We ran PBEsol ΔSCF on r2SCAN geometries on Si on Hf's site next to a vacancy of O in monoclinic HfO2 (P21/c) (charge +2, on the O site with 3 Hf at 2.04 to 2.14 Å and the O site with 4 Hf at 2.14 to 2.25 Å, atom: Hf with 6 O at 2.02 to 2.21 Å, 2.2 Å from the defect) (remark: such values missed their lab check, which had only other elements; the frozen core may make Hf's shifts 10 to 20% too large) and found that its core-level Hf 4f binding-energy shift (relative to the perfect crystal) is 0.72 eV.